Computed values

Within optB88-vdW, the (001) surface of Ag2Cd (Immm) (13.5 Å film) is found to have a work function of 4.4 eV.
Within DFT-PBEsol, the (110) AuAlGa surface (F-43m) (film thickness 6.4 Å) is found to have a work function of 4.6 eV.
the (100) CaCu2Si2 surface (I4/mmm) (film thickness 4.1 Å) was studied in DFT (LDA), where its work function equals 4.0 eV.
The (100) surface of SrSnP (P4/nmm) (6.5 Å film) was studied in revPBE, where its work function equals 2.9 eV.
the (0001) Nb2Mn surface (P-3m1) (film thickness 11.4 Å) was studied in DFT (LDA) (remark: doubtful), where its work function equals 3.7 eV.
The (001) facet of FeB (iron monoboride) (Pnma) (film thickness 5.9 Å) was studied in DFT-PBEsol, where its work function equals 4.8 eV. As measured, FeB (Pnma) has a work function of 3.6 eV.
the (10-10) NiAs-type PtSb surface (film thickness 14.6 Å) was studied in WC, where its work function equals 4.5 eV.
Within revPBE, the (100) Sc4InN5 surface (C2/m) (film thickness 13.8 Å) is found to have a work function of 2.8 eV.
Within optB86b-vdW, the (100) CoPtGeSi surface (Pmn21) (film thickness 5.2 Å) is found to have a work function of 4.9 eV.
Within DFT-PBEsol, a slab cut parallel to the (010) plane of TiPtSi2 (~11 Å thick, indexed on the ordered crystal's axes, outermost Si replaced by Ge) is found to have a work function of 4.0 eV.
the (100) Pd2GeSi surface (P21) (film thickness 14.8 Å) was studied in DFT-PBE, where its work function equals 4.5 eV.
Within DFT (LDA), a slab cut parallel to the (11-20) plane of CdZn (thickness ≈ 9 Å) is found to have a work function of 4.3 eV.
the (010) TiNbAl4 surface (Amm2) (film thickness 7.8 Å) was studied in DFT-PBEsol, where its work function equals 4.3 eV.
the (110) CoAl3 surface (P4/mmm) (film thickness 5.8 Å) was studied in DFT-PBEsol, where its work function equals 4.4 eV.
the (001) HfTa2Si6 surface (C222) (film thickness 6.6 Å) was studied in DFT-PBEsol, where its work function equals 4.2 eV.
the (010) Pt2GeSi surface (Pmc21) (film thickness 18.2 Å) was studied in DFT-r2SCAN, where its work function equals 4.7 eV.